DFT results

CdMg2S4Zn (space group Pmn21, orthorhombic), temperature: 300 by DFT-r2SCAN → c-axis lattice thermal conductivity at room temperature from the Boltzmann transport equation with r2SCAN 8.12 W m⁻¹ K⁻¹
hafnium trisulfide (HfS3) (space group P21/m, monoclinic) by Boltzmann equation in r2SCAN+D4 → fractional contribution of intermode tunnelling to κph at room temperature from the phonon Boltzmann equation in r2SCAN 0.73 %, κl,avg (300 K, phonon BTE, r2SCAN) 12.52 W m⁻¹ K⁻¹, mean relative phonon linewidth at room temperature (dispersion-corrected r2SCAN) 1.3 %, lattice thermal conductivity along the least conductive direction at room temperature (BTE, r2SCAN) 1.32 W m⁻¹ K⁻¹, ratio of the largest to the smallest principal lattice thermal conductivity at room temperature in r2SCAN with van der Waals interactions 19.0
Cu5Sn2 (space group Cmcm) by r2SCAN, from the optical spectrum → Drude plasma energy ħω_p 7.57 eV
Ni3Ti-type Pt3Zr by DFT-r2SCAN → modulus of rigidity (G) 108 GPa, modulus of elasticity in tension 283 GPa
HgIrLa4 (space group F-43m, cubic) by DFT-r2SCAN → modulus of rigidity (G) 19 GPa, modulus of elasticity in tension 51 GPa
L12 Ga3Lu (111) surface by DFT-r2SCAN → surface energy σ 0.92 J/m^2
Fe5Ga2Si (001) surface (space group I4/mmm, tetragonal) by DFT-r2SCAN → E_vac − EF 4.19 eV
Ge2NiY (space group Cmcm, orthorhombic) by r2SCAN+rVV10, from the optical spectrum → Drude plasma energy ħω_p 4.62 eV